formula	case	functional	remark	result
Cu(111) (clean surface)	C atom (bonded to O and Co, and to Cu of the surface; one of 4 alike) of intact adsorbed Co2(CO)8, θ = 1.14 nm⁻²	r²SCAN+rVV10	at best metastable, as a reacted form is lower	C-O bond distance 1.17 Å; C-Co bond distance 1.95 Å; r(C_ads–Cu_surf) 1.99 Å; vertical position with respect to the top non-H surface atom prior to adsorption 2.0 Å
amorphous SiO2 with 2.1 OSiMe3 and 2.1 OH per nm²	C atom (in C2HF3O2; bonded to 2 O and C, and to C of the surface) of reacted CF3COOH (turned into C3H4F3O2 (with CH3 from the slab, on Si)), coverage 0.69 per nm²	r²SCAN+rVV10	one small patch, and a learned potential made the glass; the surface is metastable, as it has a lower form; other products may be lower	C-O bond distance 1.40 Å; bonded C–C distance 1.54 Å; adsorbate–surface C–C bond length 1.52 Å; vertical position with respect to the top non-H surface atom prior to adsorption -0.2 Å